Simulation summary

## Nb6MoW2Pt3 [Immm]
r2SCAN meta-GGA results
remark: doubtful: the cells may differ in a second way, such as a distortion that only some of them made, so their differences needn't come from the stated change
density of states within about 0.4 eV of the Fermi level: 0.965 states/eV per atom
highest zone-centre vibration of the computed cell: 232.8 cm⁻¹

## AgMgSr₂ [P4/mmm]
MACE-MPA-0 (machine-learned potential) results
lowest optical phonon at the zone centre (negative if imaginary): 62.40 cm⁻¹

## BaBrSe [Immm], uniaxially strained by -4.5% along [010], zero transverse strain
B3PW91 results
calculated band gap: 2.78 eV

## La3ZnN [P4/mmm]
DFT (PBEsol) results
resistivity times mean free path, ρλ (in the basal plane): 10.34 10⁻¹⁶ Ω m²
resistivity times mean free path, ρλ (along c): 19.12 10⁻¹⁶ Ω m²
Poisson's ratio (Hill average): 0.276
longitudinal speed of sound in a polycrystal: 3.849 km/s
transverse speed of sound in a polycrystal: 2.142 km/s
elastic Debye temperature: 248.4 K

## BaCuSn₃ [I4mm]
DFT (PBEsol) results
elastic constant C33: 90.39 GPa
elastic constant C44: 31.78 GPa
Drude plasma energy (mean over directions): 4.611 eV
Drude plasma energy (in the basal plane): 5.443 eV
Drude plasma energy (along c): 2.126 eV
resistivity times mean free path, ρλ (mean over directions): 22.12 10⁻¹⁶ Ω m²

## Pd₂Sb₂YZr [P3̄m1]
r2SCAN meta-GGA results
lowest optical phonon at the zone centre (negative if imaginary): -41.75 cm⁻¹

## ordered Al₀.₅Ga₀.₅As₀.₇₅Sb₀.₂₅ [Amm2]
HSE03 results
volume: 24.5 Å³/atom

## IrNbNiZn [I4̄m2]
r2SCAN meta-GGA results
volume: 13.9 Å³/atom

## Ag₂PbSe₂ [I4/mmm]
MS0 results
onset of strong absorption (10 per μm): 1.008 eV
reflectance at 589 nm: 43.07 %
refractive index at 589 nm: 3.688
extinction coefficient at 589 nm: 1.983
refractive index at 193 nm: 1.743
extinction coefficient at 193 nm: 1.727

## magnesium silicon arsenide (MgSiAs₂) [Pna2₁]
DFT-LDA results
volume: 23.0 Å³/atom

## AsF₅ORb₂ [I4mm], under biaxial strain of +1% in the (110) plane
HISS results
calculated band gap: 6.52 eV

## AuGa₂SrZn [I4̄m2]
rVV10 results
volume: 22.0 Å³/atom

## O₂Sc₂Te [P3̄m1]
PET-OMAD-S (machine-learned potential) results
shear modulus (Hill average): 58.29 GPa
Young's modulus (Hill average): 150.9 GPa
elastic constant C11: 186.1 GPa
elastic constant C12: 93.03 GPa
elastic constant C13: 82.95 GPa
elastic constant C33: 211.9 GPa

## ordered Mg₀.₅Zn₀.₅Te [R3m]
DD-r2SCANH results
calculated smallest direct gap: 2.626 eV

## ordered NaIn₀.₅Ga₀.₅H₂ [Amm2], +1.6% uniaxial deformation along [001]
r2SCAN meta-GGA results
remark: without LO-TO splitting
highest zone-center phonon frequency: 1665 cm-1

## ordered Mg₀.₅Cd₀.₅Se₀.₅Te₀.₅ [R3m]
PET-OMAD-S (machine-learned potential) results
bulk modulus: 41 GPa